Calculations on amorphous Si66Zr19Mg15 oxynitride with 35% N with r2SCAN with HSE06's shift (remark: a learned potential made the glass) yield a computed Tauc gap of 4.11 eV and a refractive index at 633 nm of 1.874. With r2SCAN with HSE06's shift, we obtain for IGZO glass (In:Ga:Zn = 43:31:26) (remark: a learned potential made the glass) a refractive index at 633 nm of 2.040. With r2SCAN meta-GGA, we obtain for germanium-arsenic-selenium-sulfur glass (24 at.% Ge, 23 at.% As, 25 at.% Se and 28 at.% S) (remark: a learned potential made the glass) a static dielectric constant of 9.49. With r2SCAN with HSE06's shift, we obtain for germanium-arsenic-selenium glass (18 at.% Ge, 23 at.% As and 59 at.% Se) (remark: a learned potential made the glass; this method failed a lab check: Tauc gap, between like materials) a computed Tauc gap of 1.54 eV. With r2SCAN meta-GGA, we obtain for Hf$_{19.7}$Al$_{10.2}$Si$_{6.6}$O$_{54.6}$N$_{8.9}$ glass (remark: a learned potential made the glass) a static dielectric constant of 13.5. With r2SCAN+rVV10, we obtain for amorphous In5Sb5Te90 (remark: a learned potential made the glass) a Young's modulus of 20.8 GPa, a mean coordination of 2.49 and a formation energy of 0.0526 eV/atom. With r2SCAN meta-GGA, we obtain for Si$_{27.4}$Al$_{10.5}$Ca$_{2.4}$O$_{32.8}$N$_{26.8}$ glass (remark: a learned potential made the glass) a static dielectric constant of 7.36. With r2SCAN with HSE06's shift, we obtain for (Hf$_{0.54}$Si$_{0.23}$Zr$_{0.23}$)O$_2$ glass (remark: a learned potential made the glass) a computed Tauc gap of 5.46 eV and a refractive index at 633 nm of 1.972. Calculations on B-Si-Al-O glass (cation ratio B:Si:Al = 70:16:14) with r2SCAN meta-GGA (remark: a learned potential made the glass) yield a static dielectric constant of 3.91. Calculations on amorphous Ge45Se28S19Te8 with r2SCAN with HSE06's shift (remark: a learned potential made the glass) yield a refractive index at 1550 nm of 3.159. With r2SCAN with HSE06's shift, we obtain for Si-Ca-Al-O glass (cation ratio Si:Ca:Al = 50:27:23) (remark: a learned potential made the glass) a computed Tauc gap of 6.45 eV and a refractive index at 633 nm of 1.582. With r2SCAN with HSE06's shift, we obtain for amorphous In93Hf7 oxide (remark: a learned potential made the glass) a refractive index at 633 nm of 2.134. With r2SCAN+rVV10, we obtain for germanium-tellurium-selenium glass (36 at.% Ge, 37 at.% Te and 27 at.% Se) (remark: a learned potential made the glass) a density of 5.000 g/cm³, a Young's modulus of 21.8 GPa, a mean coordination of 2.71, a mean bond length of 2.547 Å and a formation energy of -0.0485 eV/atom. Calculations on amorphous Y47Zr36Hf17 oxide with r2SCAN meta-GGA (remark: a learned potential made the glass) yield a static dielectric constant of 20.6. With r2SCAN meta-GGA, we obtain for amorphous Si50Zr30Hf20 oxide (remark: a learned potential made the glass) a static dielectric constant of 9.54. Calculations on Si$_{35.1}$Al$_{1.8}$O$_{43.5}$N$_{19.6}$ glass with HSE06 hybrid DFT (remark: a learned potential made the glass) yield a computed gap with tail states of 4.90 eV.